DFT results

Crystal & System & Functional & Result \\
\hline
gaseous SiCl3(NHMe)⁺ & doublet, cation of: trichloro(methylamino)silane & ωB97X-D3(BJ) & silicon–chlorine distance (centre to ligand) 1.988 Å; interatomic distance d(Si-N) 1.839 Å; Cl-Si-Cl bond angle (min.) 114 degrees; maximum Cl-Si-Cl angle 115 degrees; narrowest Cl–Si–N angle 103 degrees; θ$_{max}$(Cl–Si–N) 104 degrees \\
ligand-exchange intermediate for HfCl$_{4}$(g) + SiH$_{2}$Cl$_{2}$(g) → HfHCl$_{3}$(g) + SiHCl$_{3}$(g) & total spin 0, having both the existing and the new bonds & ωB97X-D3(BJ) & Si–Cl separation for the bond created by the reaction 2.12 Å; Mayer bond order of the new Si–Cl bond made by the reaction 0.97 \\
gaseous SiCl(OMe)2⁻ & singlet, anion of: chlorodimethoxosilicon & ωB97X-D3(BJ) & interatomic distance d(Si-Cl) 2.327 Å; shortest distance from the central silicon atom to a ligand oxygen atom 1.694 Å; maximum centre-to-ligand Si–O distance 1.721 Å; narrowest Cl–Si–O angle 95 degrees; θ$_{max}$(Cl–Si–O) 98 degrees; oxygen–silicon–oxygen angle 98 degrees \\
gas-phase conversion of SiHCl$_{3}$ to SiHCl$_{2}$N(CH$_{3}$)$_{2}$ via protonolysis by HN(CH$_{3}$)$_{2}$ with release of HCl & - & ωB97X-D3(BJ) & reacting Si-Cl bond length in reactant 1 2.03 Å; MBO of the reacting Si–Cl bond in reactant 1 1.22; atomic charge of Si in the first reactant from Hirshfeld population analysis 0.35 e; second reactant's reacting H–N bond length 1.01 Å; Mayer bond order of the second reactant's reacting hydrogen–nitrogen bond 0.98 \\
transition state for the gas-phase ligand-exchange reaction MoCl$_{5}$ + SiH$_{2}$Cl$_{2}$ → MoHCl$_{4}$ + SiHCl$_{3}$ & doublet PES & ωB97X-V & forming Si–Cl bond length 2.40 Å; Si–Cl Mayer bond order (forming bond) 0.57 \\
saddle point for the gas-phase SiCl(CH$_{3}$)$_{3}$ + Si$_{2}$H$_{6}$ → CH$_{3}$Si(CH$_{3}$)$_{2}$SiH$_{3}$ + SiH$_{3}$Cl silylation reaction & singlet reaction channel & ωB97X-D3(BJ) & forming Si–Cl bond length 2.43 Å; Si–Cl Mayer bond order (forming bond) 0.53 \\
intermediate of the gas-phase reaction SiCl(CH3)3 + Si(NH2)4 → Si(CH3)3(NHSi(NH2)3) + HCl & singlet, whose only reacting bonds are the old H-N and the new Si-N; second reactant: a molecular model of an amino group; surface modeled: silicon nitride & ωB97X-D3(BJ) & Si–Cl distance (bond broken in the reaction) 3.96 Å; Mayer bond order for the silicon–chlorine bond that undergoes cleavage in the reaction 0.00; H–N distance (bond broken in the reaction) 1.10 Å; Mayer bond order for the hydrogen–nitrogen bond that undergoes cleavage in the reaction 0.69; Si–N separation for the bond created by the reaction 1.82 Å; Mayer bond order of the new Si–N bond made by the reaction 0.87 \\